RbCrC₂O₆ (R3̄) by LDA+U → maximum site-projected spin moment 2.904 Bohr magnetons
BaMg₂As₂O₈ (R3̄), Mo substitutional on As (Mo_As), substituted fraction x = 1/8 by DFT-PBEsol (remark: doubtful: differences from other cells or methods may come from unequal k-meshes, smearings or other settings) → maximum site-projected spin moment 0.435 Bohr magnetons
L21 ErAu₂In, (110) face, 4.9 Å thick by DFT-r2SCAN → maximum site-projected spin moment 2.621 Bohr magnetons
CsCrSe₂ (R3̄m), (112̄0) face, 9.6 Å thick by HISS → maximum site-projected spin moment 3.326 Bohr magnetons
gadolinium pyrogermanate (P1) by DFT-r2SCAN → maximum site-projected spin moment 6.757 Bohr magnetons
Mn₄AgAu₃Cu₄Al₄ (P4̄3m) by DFT-PBEsol → maximum site-projected spin moment 3.523 Bohr magnetons, magnetocrystalline anisotropy K per atom (K > 0 for an easy axis) 0.000 meV per atom, uniaxial magnetocrystalline anisotropy constant K_u (positive for easy axis) 0.000 MJ/m³, M_orb for the most magnetic atomic species 0.007 Bohr magnetons, ΔE_mix vs. F4̄3m MnAuCuAl and F4̄3m MnAgCuAl 1.282 meV per atom
4Hb-tantalum disulfide, Gd substitutional on Ta (Gd_Ta) (site 2 of 2), with 6.25% gadolinium by mTASK → maximum site-projected spin moment 6.796 Bohr magnetons
OsHBrCl₅ (Cm) by rev-vdW-DF2 → maximum site-projected spin moment 1.802 Bohr magnetons, ΔE_mix vs. C2/m OsHBr₆ and C2/m OsHCl₆ -3.167 meV per atom
H₂NiC₂N₄ (Pnnm) by DFT-PBEsol → maximum site-projected spin moment 1.472 Bohr magnetons
Ba₃Ti₂MnO₉ (P3̄m1) by r2SCAN+rVV10 → maximum site-projected spin moment 2.626 Bohr magnetons
HfSnO₄ (Pmn2₁), N substitutional on O (N_O) (next to 2 Hf and 1 Sn), with 12.5% nitrogen by DFT-r2SCAN (remark: doubtful) → maximum site-projected spin moment 0.588 Bohr magnetons
Cs2RhF4Cl2 (I4/mmm), (100) surface, 6.9 Å film by DFT-HSE06 → maximum site-projected spin moment 0.689 Bohr magnetons
BaVF6 (R-3), (11-20) surface, 7.4 Å film by TASK → maximum site-projected spin moment 1.032 Bohr magnetons
In₂AlP₂Sb (Cm), Sn substitutional on Sb (Sn_Sb), substituted fraction x = 1/5 by HSEsol → maximum site-projected spin moment 0.144 Bohr magnetons
CsMg₄As₃ (P4/mmm), neutral As vacancy (V_As) (8-fold site), calculated in a cell of 32 atoms by DFT-r2SCAN → maximum site-projected spin moment 0.016 Bohr magnetons
lithium titanium pyrophosphate (P2₁) by mBEEF → maximum site-projected spin moment 0.951 Bohr magnetons